Computed values

formula  symmetry  system  functional  remark  result
RaSr₂S₃  P3̄m1, trigonal  -  DFT-r2SCAN  -  mean atomic volume 30 Å³/atom
PtV₂Se₆  C2/m, monoclinic  2D sheet, 1-layer  r2SCAN+D3(BJ)  -  magnetic moment per atom 0.3 μ_B/atom
Ga₅N₂P₂As(100)  Imm2, orthorhombic  7.3 Å thick layer  DFT-HSE06  -  mean nearest-neighbor separation 2.126 angstrom; separation of the film's two opposite outermost atomic planes 6.955 angstrom; shortest interatomic contact 1.907 angstrom
Rb2IBrF2  Cmcm  -  DFT-HSE06  -  theoretical density 3.900 g/cm³; mean nearest-neighbor separation 2.608 angstrom; lattice parameter a 5.835 angstrom; lattice parameter b 20.72 angstrom; c 5.857 angstrom; mean I–neighbor distance (2 nearest neighbors) 2.473 angstrom
Nb₅Cr₄Fe(101)  P4/mmm, tetragonal  6.0 Å thick layer  DFT-r2SCAN  -  electronic DOS in a window of about ±0.2 eV centered on the Fermi energy 0.885 states/eV per atom; spin polarization near the Fermi level -7.81 %; maximum site-projected spin moment 3.638 μ_B
RhCoZnGa  F-43m  Pb substituting for Ga, 1 in 8  DFT-r2SCAN  -  substitution energy E_sub 2.2 eV
In3GaPAs3  Cm  (010) surface, 8.4 Å film  DFT-PBEsol  -  ionization energy 5.0 eV
Na₉Ta₂VTe₁₂  P3m1, trigonal  -  r2SCAN+D3(BJ)-ATM  -  reciprocal of the direction-averaged inverse hole effective mass 0.425 mₑ
Cu₂ZnGeTe₄  I4̄2m, tetragonal  substitutional zirconium on the zinc site (Zr_Zn), 1 in every 4 substituted  DFT-PBEsol  doubtful  net μ_spin per cell 0.485 μ_B; maximum site-projected spin moment 0.166 μ_B
CuGaSn₃O₈  Cm, monoclinic  neutral vacant oxygen site (Va_O) (site 6 of 6), 26-atom simulation cell, with respect to the elemental phases  DFT-HSE06  doubtful: it includes the strain energy of another functional's geometry  formation energy 3.8 eV
BaLaSi₂  P2₁/m, monoclinic  substitutional lutetium on the barium site (Lu_Ba), 1 in every 8 substituted  DFT-PBEsol  -  substitution energy E_sub 0.5 eV
Hf₂TiCu₄Si₄  Immm, orthorhombic  -  PET-OMAD-S (machine-learned potential)  -  polycrystalline shear wave velocity 2.980 km s⁻¹; Debye temperature (elastic) 409.6 K
SbAsTe₃  C2/m, monoclinic  2D sheet, 2L  r2SCAN+D4  -  E_vac − E_CBM 4.3 eV
Pd₃Ni  I4/mmm, tetragonal  -  DFT-HSE06  doubtful: it includes the strain energy of another functional's geometry  enthalpy of formation -0.1 eV atom⁻¹
Cu₄AlGa₃O₈  C2/m, monoclinic  -  SevenNet-l3i5 (machine-learned potential)  -  mean atomic volume 11 Å³/atom
K₃InBr₄  I4/mmm, tetragonal  neutral vacant bromine site (Va_Br) (next to 1 In and 5 K), 32-atom simulation cell, with respect to the elemental phases  DFT (LDA)  doubtful: it includes the strain energy of another functional's geometry  formation energy 4.5 eV
Ge₃Si₅  P2/m, monoclinic  substitutional phosphorus on the silicon site (P_Si) (site 3 of 5), 1 in every 20 substituted  DFT (LDA)  -  substitution energy E_sub 0.2 eV
Al₅BN₃As₃  P3m1, trigonal  substitutional selenium on the arsenic site (Se_As) (site 3 of 3), 1 in every 12 substituted  DFT-r2SCAN  -  lattice parameter a 3.429 angstrom; c 17.34 angstrom; avg. dopant–NN distance (4 neighbors) 2.412 angstrom; lattice volume change on a per-atom basis 0.497 %
Mg2Cd2HgS5  Cm  (010) surface, 8.2 Å film  PBEsol+D3(BJ)  -  ionization energy 6.1 eV
Cs₂Pb₂STe₂  C2/m, monoclinic  neutral lead-on-sulfur antisite defect (Pb_S), 28-atom simulation cell, with respect to the elemental phases  DFT-r2SCAN  -  formation energy 3.2 eV
Sc₄Au₂AgGa(112̄0)  R3̄m, rhombohedral  4.7 Å thick layer  vdW-DF2  doubtful: it includes the strain energy of another functional's geometry  surface energy per unit area 0.9 J m-2
ZrCoSi  Pnma  Ga substituting for Si, 1 in 8  DFT-r2SCAN  -  electronic DOS in a window of about ±0.4 eV centered on the Fermi energy 0.651 states/eV per atom
SrMgPt₂Zn  I4̄m2, tetragonal  -  DFT-PBEsol  -  electronic DOS in a window of about ±0.4 eV centered on the Fermi energy 0.350 states/eV per atom
Rh₂CoNi₅Ag₄  P1, triclinic  -  HSE12s  -  electronic DOS in a window of about ±0.4 eV centered on the Fermi energy 0.279 states/eV per atom; spin polarization near the Fermi level -15.13 %